Computed values

Q: What does TASK give for HgSe (P3221) (+1.6% uniaxial strain along [1-100])?
A: The average electron effective mass is 0.52 m0.
Experiment gives unstrained HgSe (zinc blende, F-43m) an electron mass of 0.03 m_e.

Task: estimate the r²SCAN result for AgCdSbS<sub>4</sub> (C2, #5) (ordered C2 structure) (remark: doubtful).
Answer: average electron effective mass 6.85 m0

Q: What does r²SCAN give for Pb<sub>3</sub>Cd<sub>2</sub>S<sub>5</sub> (I4/mmm, #139)?
A: The average electron effective mass is 0.27 m0.

Q: What does GGA-PBEsol give for Pb<sub>2</sub>CdHgSe<sub>4</sub> (I-42m, #121)?
A: The average electron effective mass is 0.25 m0.

Q: What does GGA-PBEsol give for ZrGe<sub>3</sub>O<sub>8</sub> (C2/m, #12)?
A: The average electron effective mass is 0.31 m0.

Q: What does GGA-PBEsol give for TiTeSe4O12 (P-1)?
A: The average electron effective mass is 1.40 m0.

Task: estimate the SOGGA11 result for gallium(II) bromide (C2/m, #12) (external pressure of 1.5 GPa).
Answer: average electron effective mass 0.47 m0

Q: What does OFR2 give for C<sub>6</sub>H<sub>2</sub>Br<sub>2</sub>N<sub>2</sub>O (P2<sub>1</sub>2<sub>1</sub>2<sub>1</sub>, #19)?
A: The average electron effective mass is 4.70 m0.